Q: What does HSE06 ΔSCF on r²SCAN+rVV10 geometries give for an O atom (bonded to Mo, and to Hf of the surface) of intact adsorbed MoO2Cl2 on hydroxylated monoclinic HfO2(-111), with 2.3 terminal OH, 2.3 bridging OH and 2.3 H2O per nm² (coverage 0.76 per nm²) (remark: not checked against measurements; a bond of the surface opens)?
A: The E_B(O 1s) − E_B(O 1s, O bonded to Mo in MoO2Cl2 gas) is -2.66 eV.

Task: estimate the r²SCAN ΔSCF result for an O atom (neighbours Ga at 1.90 Å (which has 4 O), Ga at 1.90 Å (4 O), In at 2.08 Å (6 O); 2.56 Å from the defect) at an O vacancy holding one H (charge -1; as H on metal; the missing O was bonded to 1 In and 2 Ga; nearest metals Ga at 1.8 Å, Ga at 2.0 Å, In at 2.4 Å, Ga at 2.8 Å and In at 3.1 Å) in amorphous In-Ga oxide (In:Ga = 2:1) (remark: not checked against measurements; a learned potential made the glass; it may ionize in a larger cell; metals trap two of the electrons, and in HSE06 such forms are almost never as stable as charge +1; without the cell's charged background, about 0.2 eV higher per unit of positive charge).
Answer: ΔBE(O 1s) relative to the O mean in the defect-free film 0.07 eV